DFT results

compound  space group  theory  result
orthorhombic La1 Ni5 Zn7  Imm2  DFT (r2SCAN)  Bader partial charge averaged over La sites 1.44 e; Bader partial charge averaged over Ni sites -0.37 e; Bader partial charge averaged over Zn sites 0.06 e
YbCO3  Pmmn  DFT (r2SCAN)  Bader partial charge averaged over Yb sites 1.70 e; Bader partial charge averaged over C sites 2.31 e; Bader partial charge averaged over O sites -1.34 e
HfMnFe4  F-43m  DFT (r2SCAN)  Bader partial charge averaged over Hf sites 1.47 e; Bader partial charge averaged over Mn sites 0.32 e; Bader partial charge averaged over Fe sites -0.45 e
orthorhombic Ba1 Si1 Zn1  Pmmm  DFT (r2SCAN)  Bader partial charge averaged over Ba sites 1.22 e; Bader partial charge averaged over Zn sites -0.33 e; Bader partial charge averaged over Si sites -0.89 e
triclinic C12H4F4I2N2  P-1  r2SCAN+rVV10  Bader partial charge averaged over C sites 0.36 e; Bader partial charge averaged over H sites 0.10 e; Bader partial charge averaged over N sites -1.28 e; Bader partial charge averaged over I sites 0.29 e; Bader partial charge averaged over F sites -0.68 e
La3Ga5O12  Ia-3d  DFT (r2SCAN)  Bader partial charge averaged over La sites 2.18 e; Bader partial charge averaged over Ga sites 1.94 e; Bader partial charge averaged over O sites -1.35 e
Y3Rh5B2  P4/mbm  DFT (r2SCAN)  Bader partial charge averaged over Y sites 1.65 e; Bader partial charge averaged over Rh sites -0.93 e; Bader partial charge averaged over B sites -0.15 e
tetragonal Ag1 Ge4 La2 Rh3  P-4m2  DFT (r2SCAN)  Bader partial charge averaged over La sites 1.59 e; Bader partial charge averaged over Rh sites -0.85 e; Bader partial charge averaged over Ag sites -0.30 e; Bader partial charge averaged over Ge sites -0.08 e